Within DFT-r2SCAN, a sheet of Ga6Se5S (remark: doubtful) is found to have an ionization potential (IP) of 6.13 eV.

An atomically thin sheet of MnFeBr4 (on the lattice of MnFeCl4) was studied in DFT-PBEsol, where its workfunction equals 5.13 eV.

NaNO3 (R32, no. 155) was studied in GW (G0W0 from PBE), where its computed min. direct gap equals 7.829 eV.

Within DFT-PBEsol, MnCoNi6 (P4/mmm, no. 123) (-3% uniaxial strain along [110], other dimensions held) is found to have a mean nearest-neighbor separation of 2.391 Å, a shortest Mn–neighbor distance in the first coordination shell of 2.391 Å and a longest Mn–neighbour distance in the first coordination sphere of 2.478 Å.

Y2CoSn8 (P4/mmm, no. 123) was studied in DFT (LDA) (remark: doubtful: it includes the strain energy of another functional's geometry), where its formation energy per atom equals -0.34 eV/atom.

Within PBE+D3(BJ), GaGeSiO6 (P2, no. 3) (+1.5% biaxial strain in the (010) plane) is found to have an average DOS within approximately ±0.2 eV of the Fermi level of 0.879 states/eV per atom, an E_strained − E_unstrained of 1.126 meV atom⁻¹ and a mean in-plane stress σ_∥ (positive = tensile) of 0.740 GPa.

Within DFT (LDA), Ta3AlC2 MAX phase (+3% uniaxial strain along [0001]) is found to have a mean transverse normal strain of -0.642 %.

ordered TiS0.5Se1.5 (P3m1, no. 156) was studied in PBE+D3(BJ) (remark: without LO-TO splitting), where its highest-frequency Γ mode without LO–TO splitting equals 357 cm⁻¹.